Task: estimate the PBE result for Al3Sc2Si2 [C2/m].
Answer: net moment 0.00 μB per atom

Task: estimate the the RPA on the volume (on PBEsol's orbitals) result for NaBTeO5 [C2].
Answer: volume by the RPA 10.00 Å³ per atom

Q: What does r²SCAN give for TiV4SiSb2 [I4/mcm]?
A: The energy of formation is -0.35 eV per atom.

Task: estimate the r²SCAN+U result for spinel Ga2CoO4.
Answer: energy of formation -1.96 eV per atom

Q: What does r²SCAN give for AgCsF5 [P2_1]?
A: The largest atomic moment is 0.37 μB, the magnetisation is 0.00 T and the lead of parallel spins over the best other order is -14 meV per magnetic atom.

Task: estimate the r²SCAN+rVV10 result for PtTl2I6 [P4/mnc].
Answer: energy of formation -0.45 eV per atom

Q: What does r²SCAN+rVV10 give for HgTl4SeS2 [C2/m]?
A: The net moment is 0.00 μB per atom.

Task: estimate the r²SCAN result for SmFe4P12 [Im-3] (remark: 4f moments left out).
Answer: net moment 0.00 μB per atom